At the BEEF-vdW level, B20 RuGe (P2₁3) shows a lowest Γ-point phonon frequency excluding acoustic modes (imaginary reported as negative) of 114.8 cm-1.

At the PET-OMat-S (machine-learned potential) level, ZrCuAl₂ (Cmcm) shows a lowest Γ-point phonon frequency excluding acoustic modes (imaginary reported as negative) of 105.9 cm-1.

At the HSE12s level, NaHgSbTe₄ (I4̄) shows a lowest Γ-point phonon frequency excluding acoustic modes (imaginary reported as negative) of 20.41 cm-1.

At the HISS level, MoPt₂ (Immm) (-1.6% biaxial strain in the (100) plane) shows a lowest Γ-point phonon frequency excluding acoustic modes (imaginary reported as negative) of 122.6 cm-1.

At the SevenNet-0 (machine-learned potential) level, ZrAlSe (P4/nmm) shows a lowest Γ-point phonon frequency excluding acoustic modes (imaginary reported as negative) of 75.51 cm-1.

At the PET-OMat-S (machine-learned potential) level, BaCa₃Pd (Pm3̄m) shows a lowest Γ-point phonon frequency excluding acoustic modes (imaginary reported as negative) of 46.54 cm-1.

At the GGA-PBEsol level, CoCuPd₈ (Cmmm) (at 9 GPa) shows a lowest Γ-point phonon frequency excluding acoustic modes (imaginary reported as negative) of 96.62 cm-1.

At the HSE level, AgInRuH₆ (P312) shows a lowest Γ-point phonon frequency excluding acoustic modes (imaginary reported as negative) of 49.26 cm-1.

According to r²SCAN, HfNi4 (I4/m) has a lowest Γ-point phonon frequency excluding acoustic modes (imaginary reported as negative) of 149.8 cm-1.

According to PET-MAD-S 1.6 (machine-learned potential), Nb4Co3Ir (I4/mmm) (-3% uniaxial strain along [110]) has a lowest Γ-point phonon frequency excluding acoustic modes (imaginary reported as negative) of 54.45 cm-1.

At the vdW-DF-C09 level, CaLaCuGa (F4̄3m) shows a lowest Γ-point phonon frequency excluding acoustic modes (imaginary reported as negative) of 96.68 cm-1.

At the SG4 level, In2Al2As3Sb (R3m) (+2% uniaxial strain along [1-100]) shows a lowest Γ-point phonon frequency excluding acoustic modes (imaginary reported as negative) of 25.24 cm-1.

At the GGA-PBEsol level, BaAlGaSe₄ (Ama2) (-1.5% uniaxial strain along [001]) shows a lowest Γ-point phonon frequency excluding acoustic modes (imaginary reported as negative) of 30.50 cm-1, a one-third of the trace of the high-frequency dielectric tensor of 5.913 and a long-wavelength index of refraction (isotropic average) of 2.432.

At the GGA-PBEsol level, Ca₃NF₃ (P2₁/m) shows a lowest Γ-point phonon frequency excluding acoustic modes (imaginary reported as negative) of 77.29 cm-1, a one-third of the trace of the high-frequency dielectric tensor of 3.307 and a long-wavelength index of refraction (isotropic average) of 1.819.

At the GGA-PBEsol level, La₂Fe₂Al₂C (C2/m) (-0.8% biaxial strain in the (001) plane) shows a lowest Γ-point phonon frequency excluding acoustic modes (imaginary reported as negative) of 103.2 cm-1.

At the HSE level, Bi₂N (I4₁/amd) shows a lowest Γ-point phonon frequency excluding acoustic modes (imaginary reported as negative) of -206.0 cm-1.